{"formula": "InAl5N6", "sg": "Cm", "case": "+2.4% biaxial strain in the (100) plane", "xc": "r²SCAN", "strain energy Es [meV atom⁻¹]": 14.17, "mean in-plane stress (negative in compression) [GPa]": 8.453}
{"formula": "2H-gold", "case": "biaxial ε∥ = -1.6%, (112̄0) plane", "xc": "PET-OMat-S (machine-learned potential)", "strain energy Es [meV atom⁻¹]": 1.576, "mean in-plane stress (negative in compression) [GPa]": -0.904}
{"formula": "WO3", "sg": "Pm-3m", "case": "-1% uniaxial strain along [110]", "xc": "PET-OMAD-S (machine-learned potential)", "strain energy Es [meV atom⁻¹]": 0.960, "applied uniaxial stress (σ > 0 for tension) [GPa]": -2.203}
{"formula": "cubic BaTiO3", "sg": "Pm-3m", "case": "+2.4% biaxial strain in the (111) plane", "xc": "rigid-ion Morse (force field)", "strain energy Es [meV atom⁻¹]": 16.39, "mean in-plane stress (negative in compression) [GPa]": 8.159}
{"formula": "NbWO₄", "sg": "Cmmm, No. 65", "case": "biaxial ε∥ = +0.8%, (001) plane", "xc": "AM05", "strain energy Es [meV atom⁻¹]": 2.544, "mean in-plane stress (negative in compression) [GPa]": 4.381}
{"formula": "WMo₂Si₆", "sg": "C222, No. 21", "case": "+1% biaxial (010) strain at constant perpendicular cell length", "xc": "GGA-PBEsol", "strain energy Es [meV atom⁻¹]": 4.523, "mean in-plane stress (negative in compression) [GPa]": 5.494}
{"formula": "In₂GaAlSb₄", "sg": "R3m, No. 160", "case": "-1.5% axial strain in the [112̄0] direction", "xc": "DFT-LDA", "strain energy Es [meV atom⁻¹]": 1.509, "applied uniaxial stress (σ > 0 for tension) [GPa]": -1.069}
{"formula": "trigonal tellurium", "sg": "P3₁21, No. 152", "case": "uniaxially strained by +2% along [11̄00], zero transverse strain", "xc": "DFT-LDA", "strain energy Es [meV atom⁻¹]": 2.138, "applied uniaxial stress (σ > 0 for tension) [GPa]": 1.048}